Crystal & Symmetry & System & Theory & Result \\
\hline
Ag$_{7}$Ti$_{2}$Li$_{9}$ & P4mm & - & r²SCAN & volume 16.4 Å³/atom \\
Hg$_{3}$Ag$_{2}$Pd$_{7}$Te$_{4}$ & P2/m & - & r2SCAN+rVV10 & density 11.13 g/cm³; energy above competing phases 44 meV/atom; cohesive energy 3.35 eV/atom; states at Fermi level 0.42 per eV per atom \\
NaIr2P2 & P3121 & - & r²SCAN & density 8.92 g/cm³; energy above competing phases -18 meV/atom; cohesive energy 5.07 eV/atom; states at Fermi level 0.38 per eV per atom \\
VTiSr$_{3}$O$_{7}$ & I4mm & - & r2SCAN+U & volume 12.8 Å³/atom \\
Co$_{3}$ScB$_{2}$ & P6/mmm & - & PBE & net moment 0.00 μB/atom \\
P$_{3}$N$_{3}$Br$_{8}$ & Cm & - & r2SCAN+D4 & volume 29.0 Å³/atom \\
NiScAs & Pnma & - & r²SCAN & volume 15.2 Å³/atom \\
Ta$_{2}$ZnO$_{6}$ & P2$_{1}$/c & non-spin-polarized & r²SCAN & bulk modulus 179 GPa \\
Lu2Mn7O10 & Cmc21 & - & r2SCAN+U & density 6.81 g/cm³; energy above competing phases 42 meV/atom \\
Cu2TcO3 & C2/m & - & r²SCAN & theoretical least direct gap 0.40 eV \\
Pb$_{2}$TlRbSe$_{6}$ & P1 & - & r²SCAN & volume 33.9 Å³/atom \\
NaLaO$_{4}$ & I4$_{1}$/a & - & r²SCAN & volume 14.1 Å³/atom \\